1. ThAsS in P4/nmm, No. 129: r2SCAN meta-GGA wavelength of the reflectance dip 520 nm, reflectivity at the dip wavelength 27 %
2. CaZr$_{3}$N$_{4}$ (calcium zirconium nitride) in P6$_{3}$/mmc, No. 194: r2SCAN meta-GGA wavelength of the reflectance dip 420 nm, reflectivity at the dip wavelength 13 %
3. V-Mo-Fe compound V$_{3}$MoFe$_{2}$ in P4/mmm, No. 123: r2SCAN meta-GGA wavelength of the reflectance dip 400 nm, reflectivity at the dip wavelength 54 %
4. Sr2YPd4Sb3 in P-4m2: r2SCAN meta-GGA wavelength of the reflectance dip 460 nm, reflectivity at the dip wavelength 35 %
5. Sr2MgIr3Sb4 in P-4m2: r2SCAN meta-GGA wavelength of the reflectance dip 460 nm, reflectivity at the dip wavelength 26 %
6. TmPt$_{2}$Si (thulium platinum silicide) in Pnma, No. 62: r2SCAN meta-GGA wavelength of the reflectance dip 720 nm, reflectivity at the dip wavelength 45 %
7. Ba3Ni2Sb4 in C2/m: r²SCAN+rVV10 wavelength of the reflectance dip 410 nm, reflectivity at the dip wavelength 32 %
8. ordered LaIr$_{2}$Sn$_{0.5}$Si$_{1.5}$ in P-4m2, No. 115: r2SCAN meta-GGA wavelength of the reflectance dip 420 nm, reflectivity at the dip wavelength 39 %